An O atom (bonded to 1 In, 2 Ga and 1 Zn; 2.83 Å from the defect) at an O vacancy holding one H (charge -1; as H on metal; the missing O was bonded to 2 In, 1 Ga and 1 Zn; nearest metals In at 1.9 Å, Ga at 1.9 Å, Zn at 2.0 Å, In at 2.7 Å and Ga at 3.6 Å) in a-InGaZnO₄ obtained at a quenching rate of 270 K ps⁻¹ was studied in DFT-r2SCAN (remark: such values missed their lab check; a learned potential made the glass; it may ionize in a larger cell; metals trap two of the electrons, and in HSE06 such forms are almost never as stable as charge +1), where its C_Q (e²qQ/h) of ¹⁷O equals 1.93 MHz and its asymmetry η_Q of the quadrupole coupling tensor equals 0.58.
Within DFT-PBEsol, 3-atom W cluster supported on α-cristobalite SiO₂(101) with a single-silanol density of 4.9 nm⁻² (lowest form found, unreacted with the surface) (remark: the same calculation in r2SCAN+rVV10 missed its lab check; rests on an intact structure that is metastable against reacting with the surface) is found to have an energy per atom to break the cluster up completely into isolated adatoms on the surface of 3.77 eV, an excess energy per atom relative to the bulk metal of 4.88 eV and a cluster binding energy per atom with respect to atoms in vacuum (> 0 if bound) of 4.26 eV.